At the r2SCAN+rVV10 level, the reaction B2H6(g) → BH3* + BH3(g) (dissociative adsorption; one BH3 stays on the Ga atom) at the two atoms of one dimer (bare Si and bare Ga) on H/Si(001)-(2×1), H-covered everywhere but the reaction site (2.36 nm² cell) (remark: the saddle covers only part of the step) shows a ZPE contribution to the surface reaction barrier Ea, referenced to the adsorbed reactant of -0.08 eV and a zero-point energy correction to the transition-state energy relative to the separated reactants of -0.05 eV.

According to r2SCAN+rVV10, the reaction H(g) + Cl* → HCl(g) (abstraction by a radical) at a surface Si atom on Cl-covered Si(001)-2×1 (2.36 nm² cell) has a ZPE contribution to the surface reaction barrier Ea, referenced to the adsorbed reactant of -0.01 eV, a zero-point energy correction to the transition-state energy relative to the separated reactants of 0.02 eV, a ZPE correction to the adsorption energy of the unreacted adsorbed state of 0.03 eV and a zero-point vibrational contribution to the energy of reaction, from isolated reactants to isolated products of 0.14 eV.

At the r2SCAN+rVV10 level, the reaction O-HfCl3* + H2O → O-HfCl2(OH)* + HCl (co-reactant's ligand exchange; following O-H* + HfCl4 → O-HfCl3* + HCl; the grafted Hf is bonded to two O and one OH of the surface) on hydroxylated monoclinic-phase ZrO₂ (1̄11), bridging OH site density 4.5 per nm² (1.33 nm² cell) (remark: the saddle covers only part of the step) shows a ZPE contribution to the surface reaction barrier Ea, referenced to the adsorbed reactant of -0.05 eV and a zero-point energy correction to the transition-state energy relative to the separated reactants of 0.06 eV.

At the r2SCAN+rVV10 level, the reaction Cl* + H* → HCl(g) (recombinative desorption) at the two atoms of one dimer (Ge-Cl and Si-H) on otherwise H-covered Ge(001)-2×1 (2.56 nm² cell) (remark: the saddle may be that of another motion) shows a ZPVE correction to the activation barrier of -0.04 eV.

At the r2SCAN+rVV10 level, the reaction O-Hf(NEtMe)3* + H2O → O-Hf(NEtMe)2(OH)* + HNEtMe (co-reactant's ligand exchange; following O-H* + Hf(NEtMe)4 → O-Hf(NEtMe)3* + HNEtMe; the grafted Hf is bonded to one O and one OH of the surface) on a-Ta₂O₅ with 4.7 OH/nm² (1.27 nm² cell) (remark: one patch of a glass that a learned potential made) shows a ZPE contribution to the surface reaction barrier Ea, referenced to the adsorbed reactant of -0.06 eV, a zero-point energy correction to the transition-state energy relative to the separated reactants of 0.04 eV, a ZPE correction to the adsorption energy of the unreacted adsorbed state of 0.11 eV and a zero-point vibrational contribution to the energy of reaction, from isolated reactants to isolated products of 0.10 eV.

According to r2SCAN+rVV10, the reaction Ge2H6(g) → GeH3* + GeH3* (dissociative adsorption; the two halves go to facing atoms of two dimer rows) at whichever two nearby dimer atoms give the lowest path (bare Ge and bare Ge) on clean Ge(001)-(2×1) under −3.0% biaxial strain (2.41 nm² cell) has a ZPE contribution to the surface reaction barrier Ea, referenced to the adsorbed reactant of 0.01 eV, a zero-point energy correction to the transition-state energy relative to the separated reactants of 0.01 eV, a ZPE correction to the adsorption energy of the unreacted adsorbed state of 0.00 eV and a change in the product's energy relative to the separated reactants on including ZPE of 0.03 eV.

According to r2SCAN+rVV10, the etch step (*O)3Si(OH) + HF(g) + HF(g) → (*O)3SiF + HF(g) + H2O(g) (HF replacing OH, with a second HF as the proton's relay) on amorphous SiO2 with 1.4 free OH per nm² (at the Si that starts bonded to O at 1.62, O at 1.63, O at 1.65 and O at 1.66 Å, whose 1.62 Å bond breaks, 1.45 nm² cell) (remark: one patch of a glass that a learned potential made; one site of one small amorphous model; the surface is metastable, as it has a lower form) has a zero-point contribution to the activation barrier measured from the adsorbed reactant of 0.05 eV, a ZPE correction to the transition-state energy relative to the separated reactants of 0.19 eV, a ZPE contribution to E_coads of both molecules before reaction of 0.15 eV and a vibrational zero-point energy of the separated products relative to that of the separated reactants of 0.02 eV.

According to r2SCAN+rVV10, the etch step *WO2F + *F → WO2F2(g) (the W is an adatom, and takes F from the terrace) on F-covered W(110) (3.5 F atoms per nm² on the terrace) (1.13 nm² cell) (remark: other bonds change too; the saddle may be that of another motion) has a zero-point vibrational energy correction to the activation barrier of -0.01 eV.

According to r2SCAN+rVV10, the ligand transfer F* + BCl3 → Cl* + BFCl2, which hands Cl to the added Al atom (originally bonded to 5 F; already with 2 Cl in place of as many F) on α-AlF3(01-12) with one added AlF3 unit (1.92 nm² cell) has a zero-point energy contribution to the activation energy from the adsorbed state of -0.02 eV, a zero-point energy correction to the transition-state energy, relative to the separated reactants of 0.01 eV and a ZPE correction to the adsorption energy before reaction of 0.03 eV.

At the r2SCAN+rVV10 level, the reaction SiH2(g) + CH3* → CH2(SiH3)* (insertion in a surface bond) at a surface C atom at a step's edge on 4H-SiC(0001) with single-bilayer steps and hydrogen passivation everywhere but the reaction site (a neighbouring C bears H, 2.62 nm² cell) shows a ZPE contribution to the surface reaction barrier Ea, referenced to the adsorbed reactant of -0.09 eV.

According to r2SCAN+rVV10, the ligand transfer F* + SiHCl(CH3)2 → Cl* + SiHF(CH3)2, which hands Cl to a top La atom (originally bonded to 9 F) on (0001)-oriented LaF₃ surface (1.33 nm² cell) has a zero-point energy contribution to the activation energy from the adsorbed state of 0.00 eV, a zero-point energy correction to the transition-state energy, relative to the separated reactants of 0.04 eV, a ZPE correction to the adsorption energy before reaction of 0.04 eV and a difference in zero-point vibrational energy between the separated products and the separated reactants of 0.01 eV.

According to r2SCAN+rVV10, the reaction CH3* + H* → CH4(g) (recombinative desorption) at two bonded surface atoms (Ga-CH3 and As-H) on otherwise uncovered (110) surface of In₀.₅Ga₀.₅As (1.46 nm² cell) (remark: one random arrangement of the alloy) has a ZPVE correction to the activation barrier of -0.07 eV and a difference in zero-point energy between the separated products and the reactant state (products minus reactant) of 0.04 eV.

According to r2SCAN+rVV10, the ligand transfer O* + BBr3 → O-BBr2* + Br*, which hands Br to a top Al atom (originally bonded to 3 O) on clean α-Al₂O₃(0001) surface (1.37 nm² cell) has a zero-point energy contribution to the activation energy from the adsorbed state of -0.01 eV, a zero-point energy correction to the transition-state energy, relative to the separated reactants of -0.02 eV, a ZPE correction to the adsorption energy before reaction of 0.01 eV and a zero-point correction to ΔEr, infinitely separated reactants to product of 0.02 eV.

At the r2SCAN+rVV10 level, the reaction H2 → H* + H* (dissociative adsorption) on clean TiN(100) (1.16 nm² cell) shows a ZPE contribution to the surface reaction barrier Ea, referenced to the adsorbed reactant of -0.03 eV, a zero-point energy correction to the transition-state energy relative to the separated reactants of 0.07 eV, a ZPE correction to the adsorption energy of the unreacted adsorbed state of 0.11 eV and a change in the product's energy relative to the separated reactants on including ZPE of 0.15 eV.

According to r2SCAN+rVV10, the ligand transfer O* + Hacac → O-H* + acac*, which hands acac to a top Ti atom (originally bonded to 5 O) on bare rutile TiO2(110) (1.15 nm² cell) (remark: sensitive to the slab's thickness) has a zero-point energy contribution to the activation energy from the adsorbed state of -0.06 eV, a zero-point energy correction to the transition-state energy, relative to the separated reactants of -0.05 eV, a ZPE correction to the adsorption energy before reaction of 0.01 eV and a zero-point correction to ΔEr, infinitely separated reactants to product of -0.01 eV.

At the r2SCAN+rVV10 level, the reaction H* + H* → H2(g) (recombinative desorption) at the two atoms of one dimer (Si-H and Ge-H) on strained Si₀.₇₅Ge₀.₂₅(001)-(2×1):H, lattice-matched in plane to Si (strain −1.0%) (2.36 nm² cell) (remark: one random arrangement of the alloy; other bonds change too; the surface rearranged as it relaxed) shows a ZPVE correction to the activation barrier of -0.09 eV and a difference in zero-point energy between the separated products and the reactant state (products minus reactant) of -0.15 eV.

At the r2SCAN+rVV10 level, the reaction O-Hf(C5H5)(NMe2)2* + O3 → O-Hf(NMe2)2(C5H5O3)* (oxidant's insertion; following O-H* + HfCp(NMe2)3 → O-Hf(C5H5)(NMe2)2* + HNMe2; the grafted Hf is bonded to two O of the surface) on hydroxylated monoclinic HfO2(-111), with 2.3 terminal OH and 2.3 bridging OH per nm² (1.31 nm² cell) shows a ZPE contribution to the surface reaction barrier Ea, referenced to the adsorbed reactant of 0.01 eV, a zero-point energy correction to the transition-state energy relative to the separated reactants of 0.04 eV, a ZPE correction to the adsorption energy of the unreacted adsorbed state of 0.03 eV and a change in the product's energy relative to the separated reactants on including ZPE of 0.11 eV.

At the r2SCAN+rVV10 level, the reaction In (adatom) + Ge (top layer) → In (top layer) + Ge (adatom) (an adatom's exchange into the top layer) on adsorbate-free Ge-terminated Si(001) surface with 2×1 periodicity (2.36 nm² cell) (remark: its electronic state is in doubt) shows a ZPVE correction to the activation barrier of -0.02 eV.

According to r2SCAN+rVV10, the reaction H* + H* → H2(g) (recombinative desorption) at two bonded surface atoms (Al-H and N-H) on otherwise uncovered (101̄0) surface of GaN (1.32 nm² cell) has a ZPVE correction to the activation barrier of -0.12 eV and a difference in zero-point energy between the separated products and the reactant state (products minus reactant) of -0.23 eV.

According to r2SCAN+rVV10, the reaction Al(CH3)3(g) → Al(CH3)2* + CH3* (dissociative adsorption; Al(CH3)2 goes to the P atom and CH3 to the In atom) at two bonded surface atoms (bare In and bare P) on clean InP(110) surface (1.47 nm² cell) has a zero-point vibrational energy (ZPVE) correction to the barrier from the adsorbed state of -0.02 eV, a zero-point energy correction to the transition-state energy relative to the separated reactants of 0.05 eV, a ZPE correction to the pre-reaction adsorption energy of 0.06 eV and a zero-point correction to the reaction energy (from the separated reactants to the product) of 0.05 eV.

At the r2SCAN+rVV10 level, the ligand transfer F* + Hhfac → hfac* + HF, which hands hfac to the added Hf atom (originally bonded to 6 F) on HfF₄(100) carrying one additional HfF₄ formula unit (1.52 nm² cell) shows a zero-point energy contribution to the activation energy from the adsorbed state of -0.07 eV, a zero-point energy correction to the transition-state energy, relative to the separated reactants of -0.04 eV and a ZPE correction to the adsorption energy before reaction of 0.03 eV.

According to r2SCAN+rVV10, the reaction N-Hf(NH2)(NMe2)2* + NH3 → N-Hf(NH2)2(NMe2)* + HNMe2 (co-reactant's ligand exchange; following N-H* + Hf(NMe2)4 → N-Hf(NMe2)3* + HNMe2 and then N-Hf(NMe2)3* + NH3 → N-Hf(NH2)(NMe2)2* + HNMe2; the grafted Hf is bonded to one NH and one NH2 of the surface) on β-Si3N4(0001) with 6.0 NH2 and 6.0 NH per nm² (1.50 nm² cell) has a ZPE contribution to the surface reaction barrier Ea, referenced to the adsorbed reactant of -0.16 eV, a zero-point energy correction to the transition-state energy relative to the separated reactants of -0.04 eV, a ZPE correction to the adsorption energy of the unreacted adsorbed state of 0.12 eV and a zero-point vibrational contribution to the energy of reaction, from isolated reactants to isolated products of 0.08 eV.

According to r2SCAN+rVV10, the ligand transfer F* + SiCl4 → Cl* + SiFCl3, which hands Cl to a top Y atom (originally bonded to 8 F) on YF3(010) (1.66 nm² cell) has a zero-point energy contribution to the activation energy from the adsorbed state of 0.00 eV, a zero-point energy correction to the transition-state energy, relative to the separated reactants of 0.02 eV, a ZPE correction to the adsorption energy before reaction of 0.02 eV and a difference in zero-point vibrational energy between the separated products and the separated reactants of 0.01 eV.

According to r2SCAN+rVV10, the reaction N-H* + AlMe2(OiPr) → N-AlMe(OiPr)* + CH4 (first ligand exchange) on AlN(10-10), with one NH2 on each top Al and one H on each top N (0.93 nm² cell) (remark: other bonds change too) has a ZPE contribution to the surface reaction barrier Ea, referenced to the adsorbed reactant of -0.07 eV, a zero-point energy correction to the transition-state energy relative to the separated reactants of -0.04 eV and a zero-point vibrational contribution to the energy of reaction, from isolated reactants to isolated products of 0.02 eV.